Computed values

When orthorhombic Mg2NbO3 in Immm (using the Mg2VO3 cell parameters) is calculated with r2SCAN meta-GGA, the nearest-neighbor distance averaged over all atoms is 2.037 Å and the mean bond length between the Nb site and its 6 nearest neighbours is 2.207 Å.
When monoclinic MgB2SeS3 in Cm (biaxially strained by +2.25% in the (100) plane) is calculated with HSE06 hybrid DFT, the volume is 19.0 Å3/atom.
We ran vdW-DF-cx on orthorhombic Ta3Ru in Immm and found that its volume is 16.6 Å3/atom.
When rhombohedral YAlPAs in R3m is calculated with r2SCAN meta-GGA, the hole conductivity effective mass (directional harmonic mean) is 0.376 m0.
When cubic TiRh7 in Fm-3m is calculated with MACE-MPA-0 (machine-learned potential), the formation enthalpy is -0.31 eV per atom.
When hexagonal Ge3C in P63mc is calculated with HSE06 hybrid DFT, the volume is 17.1 Å3/atom.
When cubic RbLi2As in Fm-3m is calculated with r2SCANh, the calculated electronic band gap is 2.45 eV.
We ran r2SCAN meta-GGA on trigonal Al3P2Sb in P3m1 (-1.6% [11-20] uniaxial strain) and found that its average transverse strain is 0.376 %.
When ZrTiPSe2 in P2/m is calculated with rVV10, the near-Fermi-level density of states (DOS, window half-width ≈ 0.4 eV) is 0.418 states/eV per atom, the arithmetic mean of the Voigt and Reuss shear moduli is 28.96 GPa, the E_VRH is 73.22 GPa, the highest Γ-point phonon frequency of the simulation cell is 373.5 cm⁻¹, the ΔH_mix relative to Ti2PSe2 (R-3m) and Zr2PSe2 (R-3m) is 24.66 meV/atom and the Hill-averaged Poisson ratio is 0.264.
When La2RuPd in P4/mmm is calculated with mBEEF, the near-Fermi-level density of states (DOS, window half-width ≈ 0.2 eV) is 0.290 states/eV per atom.
We ran HSE06 hybrid DFT on cubic caesium silver indium chloride and found that its softest optical mode frequency at q = 0 (negative if unstable) is 33.59 cm⁻¹.
We ran DFT (PBEsol) on rocksalt gallium monotelluride in Fm-3m and found that its near-Fermi-level density of states (DOS, window half-width ≈ 0.4 eV) is 0.364 states/eV per atom.